* CuAgAl2C2O2Cl8 [P1, No. 1]: optB88-vdW (remark: doubtful: it includes the strain energy of another functional's geometry) energy of mixing from CuAlCOCl4 and AgAlCOCl4 in the P-1 structure 3.526 meV/atom